First-principles data

With r2SCAN, we obtain for Ba4InBi4 (space group P42/nmc) a mean atomic volume of 43.6 Å³/atom.
With r2SCAN, we obtain for NiAs-type ScTe (space group P63/mmc) a photon-energy span of the optically clear window above the lowest-lying plasmon mode of 0.00 eV, an energy width of the hyperbolic regime of 0.00 eV, a CIE 1976 a,b chroma of 7, a L* of 53.2, a redness (a*) of 4 and a b* value of -6.
Calculations on La2OPb (space group P4/nmm, tetragonal) with HSE06 (remark: without scattering by electrons; metallic, and in good metals electrons carry most of the heat; the lattice part leaves out scattering by electrons, so may be too high) yield an a-axis lattice thermal conductivity at room temperature (BTE, HSE06) of 7.08 W/(m·K), a lattice contribution to the thermal conductivity along b at room temperature (Boltzmann transport, HSE06 hybrid functional) of 7.08 W/(m·K), a phonon thermal conductivity along c at room temperature from Boltzmann transport calculations with the HSE06 hybrid functional of 2.75 W/(m·K), an average isotopically pure lattice thermal conductivity at room temperature (BTE, HSE06) of 5.65 W/(m·K) and a largest eigenvalue of the κ_l tensor at room temperature (HSE06 + BTE) of 7.08 W/(m·K).
With PBE0, we obtain for SnS2O6F2 (space group P21/c) a computed E_g^dir of 6.48 eV, a mass per unit volume of 2.90 g/cm^3 and an energy above the lowest-energy combination of other phases of 11 meV/atom.
Calculations on O4PtZn2 (space group Imma, orthorhombic) with Kwant, on bands from HSE06 with spin-orbit coupling (remark: or less, for an indirect gap, without phonons) yield a tunnel diode peak current density J_P of -6 log₁₀ of A/cm² and a tunnelling current at a reverse bias of 0.3 V of -6 log₁₀ of A/cm².
Calculations on lutetium pyrosilicate (space group P4_32_12, tetragonal) with r2SCAN yield a formation energy of -3.48 eV atom⁻¹.
Calculations on Ba3La4O9 (space group R3) with r2SCAN0, of the electrons alone, at long wavelengths yield a birefringence of 0.010 and an optical index n of 1.891.
With r2SCAN with the coupling to phonons, we obtain for AsSe2Y3 (space group Immm, orthorhombic) a γ (r2SCAN, with SOC correction if any) of 7.61 mJ/(mol K²).